InAs [F4̄3m], in shear on (111) along [11-2], other stresses relaxed by DFT (r2SCAN) => change in volume when sheared to 42% strain -6.1 %
NbN [Fm3̄m], under a constant hydrostatic pressure of 8 GPa, in tension along [111], other stresses relaxed, stress and strain counted from the hydrostatic state by DFT (r2SCAN) (remark: in r2SCAN the structure is unstable, or nearly so, even before it's strained) => volumetric strain at a tensile strain of 55% 25.9 %, volumetric strain at a tensile strain of 57.5% 27.6 %, volumetric strain at a tensile strain of 60% 29.0 %
ScAl₃ [Pm3̄m], L12 structure, under a constant hydrostatic pressure of 8 GPa, in tension along [100], other stresses relaxed, stress and strain counted from the hydrostatic state by DFT (r2SCAN) => volumetric strain at a tensile strain of 15% 9.4 %
WC [P6̄m2], WC-type structure, in biaxial tension in (0001), equal strains in the plane, free along its normal by DFT (r2SCAN) => ΔV/V0 at 0.8% biaxial strain 1.3 %, ΔV/V0 at 2% biaxial strain 3.3 %, ΔV/V0 at 4% biaxial strain 6.8 %, ΔV/V0 at 6% biaxial strain 10.3 %, ΔV/V0 at 8% biaxial strain 13.9 %, ΔV/V0 at 10% biaxial strain 17.6 %
TiO₂ [P4₂/mnm], rutile-type structure, in tension along [110], other stresses relaxed by DFT (r2SCAN) (remark: past the first instability in r2SCAN) => volumetric strain at a tensile strain of 1% 0.8 %, volumetric strain at a tensile strain of 2.5% 1.9 %, volumetric strain at a tensile strain of 5% 4.0 %, volumetric strain at a tensile strain of 7.5% 6.2 %, volumetric strain at a tensile strain of 10% 8.6 %, volumetric strain at a tensile strain of 12.5% 11.0 %
SiO2 [P42/mnm], rutile-type structure, in tension along [001], other stresses relaxed by DFT (r2SCAN) => volumetric strain at a tensile strain of 1% 0.4 %, volumetric strain at a tensile strain of 2.5% 1.0 %, volumetric strain at a tensile strain of 5% 2.1 %, volumetric strain at a tensile strain of 7.5% 3.2 %, volumetric strain at a tensile strain of 10% 4.4 %, volumetric strain at a tensile strain of 12.5% 5.6 %
BN [P63mc], wurtzite structure, in shear on (0001) along [1-100], other stresses relaxed by DFT (r2SCAN) => change in volume when sheared to 1.4% strain 0.0 %, change in volume when sheared to 3.5% strain 0.0 %, change in volume when sheared to 7% strain 0.1 %, change in volume when sheared to 10.5% strain 0.2 %, change in volume when sheared to 14% strain 0.4 %, change in volume when sheared to 17.5% strain 0.6 %
BAs [F4̄3m], under a constant hydrostatic pressure of 4 GPa, in shear on (111) along [11-2], other stresses relaxed, stress and strain counted from the hydrostatic state by DFT (r2SCAN) => change in volume when sheared to 1.4% strain 0.0 %, change in volume when sheared to 3.5% strain 0.0 %, change in volume when sheared to 7% strain 0.0 %, change in volume when sheared to 10.5% strain 0.0 %, change in volume when sheared to 14% strain 0.0 %, change in volume when sheared to 17.5% strain -0.2 %
InP [P6₃mc], wurtzite structure, in tension along [10-10], other stresses relaxed by DFT (r2SCAN) => volumetric strain at a tensile strain of 1% 0.5 %, volumetric strain at a tensile strain of 2.5% 1.2 %, volumetric strain at a tensile strain of 5% 2.4 %, volumetric strain at a tensile strain of 7.5% 3.6 %, volumetric strain at a tensile strain of 10% 4.9 %, volumetric strain at a tensile strain of 12.5% 6.2 %
ScN [Fm-3m], in tension along [100], other stresses relaxed by DFT (r2SCAN) (remark: past the first instability in r2SCAN) => volumetric strain at a tensile strain of 5% 3.0 %, volumetric strain at a tensile strain of 7.5% 4.6 %, volumetric strain at a tensile strain of 10% 6.3 %, volumetric strain at a tensile strain of 12.5% 8.0 %, volumetric strain at a tensile strain of 15% 9.8 %, volumetric strain at a tensile strain of 17.5% 11.6 %
TiN [Fm-3m], ordered alloy with Si on 1 of 8 Ti sites, neutral Ti7SiN8 cell of symmetry Fm-3m, in tension along [100], other stresses relaxed by DFT (r2SCAN) (remark: past the peak, where the crystal may have given way) => volumetric strain at a tensile strain of 14.1% 9.0 %
Al₂Pt [Fm3̄m], fluorite-type structure, in compression along [100], other stresses relaxed by DFT (r2SCAN) (remark: past the first instability in r2SCAN) => volumetric strain (expansion positive) under 24% compressive strain -8.6 %, volumetric strain (expansion positive) under 26% compressive strain -9.7 %, volumetric strain (expansion positive) under 28% compressive strain -10.9 %, volumetric strain (expansion positive) under 30% compressive strain -12.0 %
Co [P6₃/mmc], in uniaxial strain normal to (11-20), lateral lattice held by DFT (PBEsol) => volumetric strain at a tensile strain of 1.2% 1.2 %, volumetric strain at a tensile strain of 3% 3.0 %, volumetric strain at a tensile strain of 6% 6.0 %, volumetric strain at a tensile strain of 9% 9.0 %
ZnCu [Pm3̄m], in tension along [111], other stresses relaxed by DFT (r2SCAN) (remark: past the first instability in r2SCAN) => volumetric strain at a tensile strain of 5% 2.8 %, volumetric strain at a tensile strain of 7.5% 4.2 %, volumetric strain at a tensile strain of 10% 5.5 %, volumetric strain at a tensile strain of 12.5% 6.9 %, volumetric strain at a tensile strain of 15% 8.0 %, volumetric strain at a tensile strain of 17.5% 9.2 %